DFT (PBEsol) run on LiBaGaP2 in C2/m, (100) surface, 10.8 Å film finished: ionization energy = 3.30 eV
r2SCAN meta-GGA run on trigonal RuCoPbO6(11-20) surface in P312, #149, t_film = 10.1 Å (remark: doubtful) finished: ionization energy = 6.38 eV
DFT (PBEsol) run on Na2PdH6 in Fm-3m, (111) surface, 16.7 Å film finished: ionization energy = 5.63 eV
DFT (PBEsol) run on monoclinic BaCuBSe3(001) surface in C2/m, #12, t_film = 14.1 Å finished: ionization energy = 4.34 eV
vdW-DF3-opt2 run on orthorhombic CsGaH4(100) surface in Pnma, #62, t_film = 14.8 Å finished: ionization energy = 6.16 eV
HSE12 run on TlI3 in Pnma, (001) surface, 14.4 Å film finished: ionization energy = 6.95 eV
r2SCAN meta-GGA run on orthorhombic K2CuVSe4(100) surface in Fddd, #70, t_film = 5.5 Å finished: ionization energy = 4.02 eV
HSE06 hybrid DFT run on rhombohedral Ba2Pd6SiAs(10-10) surface in R-3m, #166, t_film = 7.7 Å finished: ionization energy = 3.50 eV